Simulation summary

Within r²SCAN, hexagonal NiIr2Sn3 [P-6m2, #187] is found to have a net magnetic moment μ of 0.0 μB/atom.